FeSc3N (iron scandium nitride) (Pm-3m, cubic) by r2SCAN+SOC (remark: doubtful) → net magnetization 0.2 μB per atom
Pt-Co-Al compound Pt2CoAl3 (P4/mmm, tetragonal), +0.75% uniaxial strain parallel to [110] by AM05 → theoretical energy band gap 0.0 eV
Ca2Ga2S5 (calcium gallium sulfide) (P-3m1, trigonal) by r2SCAN+D3(BJ) → theoretical energy band gap 1.2 eV
In4GaP3Sb2 (R3m, rhombohedral), +1.6% biaxial strain in (11-20), no Poisson relaxation by PBEsol → lowest optical-branch frequency at the BZ center (negative for an imaginary mode) 27.64 cm⁻¹
Ba2Br5 (barium bromide) (Ibam, orthorhombic) by r²SCAN → N(E) within ~0.4 eV of EF 0.212 states/eV per atom
Rb2TiF4Cl2 (C2/m, monoclinic) by PBE0 → cell volume per atom 22 Å3/atom
SnGe2SiSe8 (P-4, tetragonal) by PBEsol → directionally averaged long-wavelength refractive index 2.797
BaPdCdGa (R3m), -1% uniaxial strain along [0001] by r²SCAN → cell length a 4.564 Å, c-axis length 17.55 Å, density 6.700 g/cm3, average nearest-neighbor distance 2.873 Å, shortest Cd–neighbor distance in the first coordination shell 2.816 Å, maximum first-shell bond length around cadmium 2.832 Å